DFT results

We ran TASK on W substituting for Hf near the interface of amorphous HfO2 on single-layer WS2 (d = 2.8 Å from interface 1 into a-HfO2, local coordination 6 × O) (remark: one site in one model; one charge is only metastable; not converged with the cell's size; the same calculation in HSE06 missed its lab check) and found that its trap energy above the valence band of 1L WS2, +2/+1 transition is 2.24 eV and its trap energy above the valence band of 1L WS2, +1/0 transition is 3.10 eV.